crystal; space group; case; functional; remark; result
MgPt₆Al; P4/mmm; -; OFR2; -; density of states within about 0.2 eV of the Fermi level 0.704 states/eV per atom
InRh2NiC; P4/mmm; -; r2SCAN meta-GGA; -; density of states within about 0.2 eV of the Fermi level 0.629 states/eV per atom
ScSbTe; P4/nmm; same cell size and shape as ScSbSe; SOGGA; -; density of states within about 0.2 eV of the Fermi level 0.353 states/eV per atom
Hf₂TiTe₆; P3̄m1; +1% (0001) biaxial strain; HSE06+D3(BJ); -; "density of states within about 0.2 eV of the Fermi level 0.230 states/eV per atom; energy relative to the unstrained cell 1.738 meV/atom; mean in-plane stress, positive in tension 0.994 GPa"
CuInTe2; R3m; -; GGA-PBEsol; -; density of states within about 0.2 eV of the Fermi level 0.135 states/eV per atom
MgMnPd₄Au₂N₂; I4/mmm; -; AM05; not the ground state; "density of states within about 0.2 eV of the Fermi level 0.366 states/eV per atom; spin polarisation near the Fermi level 7.11 %; largest spin moment on one atom 3.306 μB"
GePb3C3Sn; R3m; -; HSE06 hybrid DFT; -; density of states within about 0.2 eV of the Fermi level 0.247 states/eV per atom
TiIn₆; Fm3̄m; same cell size and shape as ZrIn₆; rMS-RPBEl; -; "density of states within about 0.2 eV of the Fermi level 0.665 states/eV per atom; spin polarisation near the Fermi level 19.86 %"
TaPd₂; Cmcm; +0.8% (001) biaxial strain; WC; -; density of states within about 0.2 eV of the Fermi level 0.671 states/eV per atom
YCuMnGe₂; I4̄m2; +1.5% axial strain along [110] at fixed cross-section; r2SCAN meta-GGA; -; "density of states within about 0.2 eV of the Fermi level 0.399 states/eV per atom; spin polarisation near the Fermi level -36.46 %; largest spin moment on one atom 3.680 μB; energy relative to the unstrained cell 1.953 meV/atom; uniaxial stress, positive in tension 2.365 GPa"
MgNi₂Al; Fm3̄m; -; OFR2; -; "density of states within about 0.2 eV of the Fermi level 0.592 states/eV per atom; mean Fermi velocity 5.547 10⁵ m/s"
TiInSeS; R3m; -; r2SCAN+SOC; -; "density of states within about 0.2 eV of the Fermi level 0.534 states/eV per atom; mean Fermi velocity 4.197 10⁵ m/s"
LaRuGe₂; R3̄m; -; HSE06 hybrid DFT; -; "density of states within about 0.2 eV of the Fermi level 0.521 states/eV per atom; mean Fermi velocity 4.862 10⁵ m/s; elastic constant C11 200.1 GPa; elastic constant C12 133.1 GPa; elastic constant C13 74.35 GPa; elastic constant C33 140.7 GPa"
1T-silicon ditelluride; P3̄m1; under uniaxial strain of -1% in the [112̄0] direction; HSE06+D3(BJ); -; "density of states within about 0.2 eV of the Fermi level 0.303 states/eV per atom; mean Fermi velocity 5.809 10⁵ m/s; energy relative to the unstrained cell 0.234 meV/atom; uniaxial stress, positive in tension -0.489 GPa"
SrIr₃Ga₂; P6/mmm; -; HSE06 hybrid DFT; doubtful; density of states within about 0.2 eV of the Fermi level 0.507 states/eV per atom
HfW3; P4/mmm; on the lattice of HfNb3; LDA (VWN); -; "density of states within about 0.2 eV of the Fermi level 0.980 states/eV per atom; mean Fermi velocity 4.933 10⁵ m/s"